Calculated properties

compound; space group; functional; result
BaGaSi (0001) surface; P-6m2; r²SCAN+rVV10; work function 2.23 eV
CsAuF6; R-3; r²SCAN; cell volume per atom 17.9 A^3/atom